According to r2SCAN, orthorhombic Zn$_{2}$SnGeN$_{4}$ [Pmn2$_{1}$] (at 600 K) has a lattice thermal conductivity within one 100 nm grain (a) of 9.4 W/(m K), a lattice thermal conductivity within one 100 nm grain (b) of 7.2 W/(m K) and a lattice thermal conductivity within one 100 nm grain (c) of 9.3 W/(m K). According to r2SCAN+U, CoAl3O6 [R3] (at 600 K) has a median free path (heat carriers) of 25 nm, a median speed (heat carriers) of 5.7 km/s and a median lifetime (heat carriers) of 3.8 ps. According to r2SCAN + SOC, monoclinic CuGaOS [P2$_{1}$/c] (remark: The undoped crystal's own electrons and holes change the coefficient by 10 μV/K or more up to 10¹⁹ per cm³ at 600 K and up to 10²⁰ at 900 K, and the second set's often at heavier doping and lower temperature too. Those values, of which some even have their sign reversed, hang on the gap, and on giving electrons and holes the same relaxation time. r2SCAN usually makes a gap too narrow. HSE06 gives these bands a gap of 1.33 eV) has a undoped conductivity over relaxation time (third, 300 K) of 0.00080 ×10¹⁸ per Ω m s, a undoped conductivity over relaxation time (third, 600 K) of 0.14 ×10¹⁸ per Ω m s and a undoped conductivity over relaxation time (third, 900 K) of 0.86 ×10¹⁸ per Ω m s. At the HSE06 + SOC level, electrons as charge carriers in tetragonal CaTiO$_{3}$ [I4/mcm] shows a Seebeck coefficient at 300 K (doping 1e+18 per cm³) of -651 μV/K, a Seebeck coefficient at 300 K (doping 1e+19 per cm³) of -453 μV/K, a Seebeck coefficient at 300 K (doping 1e+20 per cm³) of -258 μV/K and a Seebeck coefficient at 300 K (doping 1e+21 per cm³) of -82 μV/K.